Calculated properties

With LAK on r2SCAN geometries, we obtain for an O atom (bonded to 1 Ga and 3 Zn; 2.88 Å from the defect) at an O vacancy holding one H (charge +1; as H on metal; the missing O was bonded to 1 Ga and 2 Zn; nearest metals Ga at 1.8 Å, Zn at 1.9 Å, Zn at 2.3 Å, Zn at 2.6 Å and Ga at 3.3 Å) in In-Ga-Zn oxide (amorphous, 1:3:6 metal atomic ratio) (remark: such values missed their lab check; a learned potential made the glass) a ¹⁷O NMR quadrupolar coupling parameter C_Q of -2.21 MHz.

With r2SCAN meta-GGA, we obtain for an O atom (bonded to 3 In; 2.77 Å from the defect) at an O vacancy holding one H (charge +1; as H on metal; the missing O was bonded to 3 In and 1 Ga; nearest metals Ga at 1.9 Å, In at 2.5 Å, In at 2.5 Å, In at 2.6 Å and Ga at 3.3 Å) in underdense amorphous InGaZnO$_4$ of density 5.53 g/cm³ (remark: such values missed their lab check; a learned potential made the glass) a ¹⁷O NMR quadrupolar coupling parameter C_Q of 3.66 MHz and an electric-field-gradient (EFG) asymmetry η of 0.55.

Calculations on an O atom (bonded to 1 Ga and 3 Zn; 2.87 Å from the defect) at an O vacancy holding one H (charge -1; as H on metal; the missing O was bonded to 1 In and 3 Zn; nearest metals Zn at 1.6 Å, Zn at 1.8 Å, In at 2.0 Å, Zn at 2.1 Å and Zn at 3.5 Å) in amorphous In-Ga-Zn oxide (In:Ga:Zn = 1:1:4) with r2SCAN meta-GGA (remark: such values missed their lab check; a learned potential made the glass; it may ionize in a larger cell; metals trap two of the electrons, and in HSE06 such forms are almost never as stable as charge +1) yield a ¹⁷O NMR quadrupolar coupling parameter C_Q of -2.72 MHz and an electric-field-gradient (EFG) asymmetry η of 0.21.

Calculations on an O atom (bonded to 4 In at 2.06 to 2.29 Å) in amorphous In-Ga-Zn oxide (In:Ga:Zn = 5:1:6) (defect-free, quenched sample 1) with r2SCAN meta-GGA (remark: such values missed their lab check; a learned potential made the glass) yield a ¹⁷O NMR quadrupolar coupling parameter C_Q of 2.67 MHz and an electric-field-gradient (EFG) asymmetry η of 0.41.

With LAK on r2SCAN geometries, we obtain for an O atom (bonded to 3 In; 2.82 Å from the defect) at an O vacancy (charge 0; the missing O was bonded to 3 In; nearest metals In at 1.5 Å, In at 2.0 Å, In at 2.3 Å, In at 3.4 Å and In at 3.6 Å) in am-In$_2$O$_3$ (remark: such values missed their lab check; a learned potential made the glass; it may ionize in a larger cell) a ¹⁷O NMR quadrupolar coupling parameter C_Q of 4.07 MHz.

Calculations on an O atom (bonded to 1 In, 1 Ga and 1 Zn at 1.82 to 2.12 Å) in In-Ga-Zn oxide (amorphous, 1:3:2 metal atomic ratio) (melt-quench model no. 3, without defects) with LAK on r2SCAN geometries (remark: such values missed their lab check; a learned potential made the glass) yield a ¹⁷O NMR quadrupolar coupling parameter C_Q of 5.25 MHz.

Calculations on an O atom (bonded to 1 In, 1 Ga and 2 Zn; 2.44 Å from the defect) at an O vacancy (charge +2; the missing O was bonded to 1 In, 1 Ga and 2 Zn; nearest metals Zn at 2.4 Å, In at 2.4 Å, Zn at 2.6 Å, Ga at 2.8 Å and Ga at 3.6 Å) in In-Ga-Zn oxide (amorphous, 1:1:2 metal atomic ratio) with r2SCAN meta-GGA (remark: such values missed their lab check; a learned potential made the glass; includes a lasting rearrangement of the glass; the sign means little, as η is near 1) yield a ¹⁷O NMR quadrupolar coupling parameter C_Q of -1.94 MHz and an electric-field-gradient (EFG) asymmetry η of 0.92.

With LAK on r2SCAN geometries, we obtain for an O atom (bonded to 1 In and 3 Zn; 2.81 Å from the defect) at an O vacancy holding one H (charge -1; as H on metal; the missing O was bonded to 1 In and 3 Zn; nearest metals In at 1.4 Å, Zn at 1.8 Å, Zn at 2.1 Å, Zn at 2.7 Å and Zn at 3.3 Å) in a-InZnO (In:Zn = 1:3) (remark: such values missed their lab check; a learned potential made the glass; it may ionize in a larger cell; metals trap two of the electrons, and in HSE06 such forms are almost never as stable as charge +1) a ¹⁷O NMR quadrupolar coupling parameter C_Q of 2.99 MHz.

Calculations on an O atom (bonded to 3 In and 1 Zn; 3.01 Å from the defect) at an O vacancy holding two H (charge +2; as one H on metal and a hydroxyl; the missing O was bonded to 2 In and 1 Ga; nearest metals In at 2.1 Å, In at 2.4 Å, Ga at 2.4 Å, Ga at 3.2 Å and Zn at 3.5 Å) in amorphous In-Ga-Zn oxide (In:Ga:Zn = 3:1:2) with HSE06 on r2SCAN geometries (remark: such values missed their lab check; a learned potential made the glass) yield a ¹⁷O NMR quadrupolar coupling parameter C_Q of -2.79 MHz.

Calculations on an O atom (bonded to 1 In, 1 Ga and 1 Zn; 2.89 Å from the defect) at interstitial H (charge -1; as H on metal; nearest metals In at 1.9 Å, In at 1.9 Å, Zn at 3.5 Å, Zn at 3.5 Å and In at 3.6 Å) in In-Ga-Zn oxide (amorphous, 4:2:3 metal atomic ratio) with HSE06 on r2SCAN geometries (remark: such values missed their lab check; a learned potential made the glass; usually not the lowest form at this charge; includes a lasting rearrangement of the glass) yield a ¹⁷O NMR quadrupolar coupling parameter C_Q of 3.57 MHz.

With r2SCAN meta-GGA, we obtain for an O atom (bonded to 2 In and 2 Zn; 3.16 Å from the defect) at interstitial H (charge -1; as a hydroxyl; nearest metals Zn at 2.5 Å, In at 2.6 Å, In at 2.7 Å, Zn at 2.8 Å and In at 2.8 Å) in a-InZnO (In:Zn = 1:1) (remark: such values missed their lab check; a learned potential made the glass; it may ionize in a larger cell; metals trap two of the electrons, and in HSE06 such forms are almost never as stable as charge +1; includes a lasting rearrangement of the glass) a ¹⁷O NMR quadrupolar coupling parameter C_Q of 2.34 MHz and an electric-field-gradient (EFG) asymmetry η of 0.81.

Calculations on an O atom (bonded to 3 In at 2.05 to 2.08 Å) in a-InZnO (In:Zn = 5:1) (melt-quench model no. 1, without defects) with r2SCAN meta-GGA (remark: such values missed their lab check; a learned potential made the glass) yield a ¹⁷O NMR quadrupolar coupling parameter C_Q of 6.19 MHz and an electric-field-gradient (EFG) asymmetry η of 0.29.

Calculations on an O atom (bonded to 1 In, 1 Ga and 2 Zn at 1.89 to 2.23 Å) in In-Ga-Zn oxide (amorphous, 3:1:1 metal atomic ratio) (melt-quench model no. 3, without defects) with HSE06 on r2SCAN geometries (remark: such values missed their lab check; a learned potential made the glass) yield a ¹⁷O NMR quadrupolar coupling parameter C_Q of -1.98 MHz.

With HSE06 on r2SCAN geometries, we obtain for an O atom (bonded to 3 In and 1 Ga at 2.00 to 2.40 Å) in amorphous In-Ga oxide (In:Ga = 1:1) (defect-free, quenched sample 2) (remark: such values missed their lab check; a learned potential made the glass) a ¹⁷O NMR quadrupolar coupling parameter C_Q of 3.22 MHz.

With LAK on r2SCAN geometries, we obtain for an O atom (bonded to 3 In and 1 Ga; 3.80 Å from the defect) at an O vacancy holding two H (charge 0; as two H on metals; the missing O was bonded to 4 In; nearest metals In at 2.1 Å, In at 2.2 Å, In at 2.3 Å, In at 2.3 Å and In at 3.4 Å) in In-Ga-Zn oxide (amorphous, 10:1:1 metal atomic ratio) (remark: such values missed their lab check; a learned potential made the glass) a ¹⁷O NMR quadrupolar coupling parameter C_Q of -1.39 MHz.

With LAK on r2SCAN geometries, we obtain for an O atom (bonded to 2 In, 1 Ga and 1 Zn at 1.83 to 2.42 Å) in In-Ga-Zn oxide (amorphous, 2:2:1 metal atomic ratio) (melt-quench model no. 5, without defects) (remark: such values missed their lab check; a learned potential made the glass) a ¹⁷O NMR quadrupolar coupling parameter C_Q of 2.67 MHz.

With LAK on r2SCAN geometries, we obtain for an O atom (bonded to 4 In; 3.52 Å from the defect) at an O vacancy (charge +2; the missing O was bonded to 3 In and 1 Ga; nearest metals Ga at 2.1 Å, In at 2.2 Å, In at 2.6 Å, In at 2.6 Å and Ga at 3.3 Å) in a-InGaO (In:Ga = 2:1) (remark: such values missed their lab check; a learned potential made the glass) a ¹⁷O NMR quadrupolar coupling parameter C_Q of 2.70 MHz.

With HSE06 on r2SCAN geometries, we obtain for an O atom (bonded to 2 Ga and 1 Zn; 2.56 Å from the defect) at an O vacancy holding two H (charge 0; as two H on metals; the missing O was bonded to 1 In and 2 Ga; nearest metals Ga at 2.1 Å, Ga at 2.4 Å, In at 2.5 Å, Ga at 2.9 Å and Ga at 3.3 Å) in amorphous In-Ga-Zn oxide (In:Ga:Zn = 1:4:1) (remark: such values missed their lab check; a learned potential made the glass) a ¹⁷O NMR quadrupolar coupling parameter C_Q of 4.65 MHz.

With HSE06 on r2SCAN geometries, we obtain for an O atom (bonded to 3 In and 1 Zn; 3.83 Å from the defect) at interstitial H (charge -1; as H on metal; nearest metals Zn at 1.7 Å, In at 1.8 Å, Zn at 2.6 Å, Zn at 3.1 Å and Ga at 3.2 Å) in In-Ga-Zn oxide (amorphous, 5:1:3 metal atomic ratio) (remark: such values missed their lab check; a learned potential made the glass; usually not the lowest form at this charge) a ¹⁷O NMR quadrupolar coupling parameter C_Q of -2.46 MHz.

With LAK on r2SCAN geometries, we obtain for an O atom (bonded to 3 Ga; 3.12 Å from the defect) at an O vacancy (charge 0; the missing O was bonded to 2 Ga; nearest metals Ga at 1.3 Å, Ga at 1.6 Å, Ga at 3.0 Å, Ga at 3.5 Å and Ga at 3.7 Å) in amorphous Ga2O3 (remark: such values missed their lab check; a learned potential made the glass; includes a lasting rearrangement of the glass) a ¹⁷O NMR quadrupolar coupling parameter C_Q of 4.99 MHz.

Calculations on an O atom (bonded to 2 In and 2 Zn; 2.39 Å from the defect) at an O vacancy (charge 0; the missing O was bonded to 2 In, 1 Ga and 1 Zn; nearest metals Zn at 1.4 Å, In at 2.3 Å, In at 2.4 Å, Ga at 2.4 Å and Zn at 3.5 Å) in amorphous In-Ga-Zn oxide (In:Ga:Zn = 2:1:1) with HSE06 on r2SCAN geometries (remark: such values missed their lab check; a learned potential made the glass; it may ionize in a larger cell) yield a ¹⁷O NMR quadrupolar coupling parameter C_Q of -2.39 MHz.

Calculations on an O atom (bonded to 1 In, 1 Ga and 2 Zn; 3.46 Å from the defect) at an O vacancy holding one H (charge +1; as H on metal; the missing O was bonded to 1 In, 1 Ga and 2 Zn; nearest metals Ga at 1.8 Å, Zn at 2.0 Å, Zn at 2.4 Å, In at 2.6 Å and Zn at 3.5 Å) in In-Ga-Zn oxide (amorphous, 2:1:3 metal atomic ratio) with r2SCAN meta-GGA (remark: such values missed their lab check; a learned potential made the glass) yield a ¹⁷O NMR quadrupolar coupling parameter C_Q of 1.76 MHz and an electric-field-gradient (EFG) asymmetry η of 0.22.